DFT results

compound; space group; case; theory; result; experiment
NaCl-type CdS; -; (110) slab, 17.2 Å thick; GGA-PBEsol; theoretical energy gap 0.00 eV; bulk CdS (P63mc): band gap 2.42 eV (bulk)
magnesium iron fluoride MgFeF4; Cmmm; (100) slab, 10.0 Å thick; r²SCAN; IP 4.53 eV; -
titanium vanadium oxide TiVO4; Cmmm; -; GGA-PBE; "near-Fermi-level density of states (DOS, window half-width ≈ 0.2 eV) 0.483 states/eV per atom; spin polarisation near the Fermi level 99.63 %; maximum spin magnetic moment on a single atom 0.771 μ_B"; -
ZnHgSSe; R3m; (11-20) slab, 16.3 Å thick; r²SCAN; IP 5.86 eV; -
MgPbSeTe; R3m; (11-20) slab, 4.3 Å thick; PET-MAD-S 1.6 (machine-learned potential); surface energy per unit area 0.20 J/m2; -
rock-salt SnSe; Fm-3m; neutral Se_Sn, 32-atom cell, Se-rich growth conditions; MACE-MPA-0 (machine-learned potential); formation enthalpy 1.10 eV; -
Al2NP; P3m1; (11-20) slab, 5.2 Å thick; GGA-PBE; surface energy per unit area 0.68 J/m2; -
Sc4AlN5; C2/m; (100) surface, 4.5 Å film; r²SCAN; WF 3.57 eV; -